First-principles data

Ta3WMo [C2/m], (100) surface, 13.1 Å film / r2SCAN meta-GGA / surface energy: 3.24 J/m2
HfS2 [I41/amd], As substituting for S, 1 in 16 / optB88-vdW (remark: doubtful) / net spin moment of the cell: 0.326 μB / largest spin moment on one atom: 0.083 μB
BaCa2Au2 [I4/mmm], Cd substituting for Au, 1 in 10 / HSE06 hybrid DFT / density of states within about 0.4 eV of the Fermi level: 0.623 states/eV per atom
monoclinic MgZn5SSe5 [Pm], Vac_Se^{0} defect (site 2 of 5), 24 atoms per supercell / GW (G₀W₀@r2SCAN) / calculated widest gap near the Fermi level: 2.288 eV / calculated gap between filled and empty levels: 2.288 eV
WMoS3Se [P2/m], sheet, 1 layer / DFT-LDA / calculated band gap: 1.71 eV
Al6P5Sb [C2] / GGA-PBEsol (remark: without LO-TO splitting) / highest zone-center phonon frequency: 430 cm-1
tetragonal Ti2Au [I4/mmm] / EAM (force field) (remark: doubtful: it relaxed to a cell whose proportions differ from the given one's by over 8%; without LO-TO splitting) / highest zone-center phonon frequency: 232 cm-1
Sr2Zn7In [P-4m2] / r2SCAN meta-GGA / lattice constant a: 4.383 Å / lattice constant c: 10.87 Å
monoclinic TlIn4I5 [C2/m], Cd_In defect (site 2 of 2), 1/12 substitution / r2SCAN+rVV10 / calculated widest gap near the Fermi level: 0.703 eV / calculated gap between filled and empty levels: 0.373 eV
tetragonal Ta4CoAl (101) surface [P4/mcc], 7.8 Å thick / mBEEF / work function: 4.34 eV
orthorhombic CaY2O4 [Cmcm], Hf_Y defect, 1/8 substitution / GGA-PBEsol / substitution energy: 0.91 eV
tetragonal Y2Pd4Ga3Ge [P-4m2], Vac_Pd^{0} defect (site 3 of 3), 30 atoms per supercell / BEEF-vdW / density of states within about 0.4 eV of the Fermi level: 0.543 states/eV per atom
orthorhombic YTaN2 (010) surface [Pnma], 4.8 Å thick / HSE12s+SOC / work function: 3.41 eV
SrFeCoSi2 [I-4m2], (100) surface, 5.9 Å film / HSE06 hybrid DFT / calculated band gap: 0.00 eV
tetragonal Na3GaI4 (100) surface [I4/mmm], 9.6 Å thick / HSE06 hybrid DFT / ionization energy: 5.38 eV
CuFeCoGe2 [P2/c], Li substituting for Cu, 1 in 6 / r2SCAN meta-GGA / lattice constant a: 3.881 Å / lattice constant b: 6.591 Å / lattice constant c: 4.901 Å / mean distance from the doped site to its 12 nearest neighbours: 2.587 Å / change in volume per atom: -0.042 %